{"compound": "K2Ba2TeO6", "space_group": "C2/c", "system": "(110) surface", "method": "r2SCAN meta-GGA", "surface energy [J/m^2]": 0.72}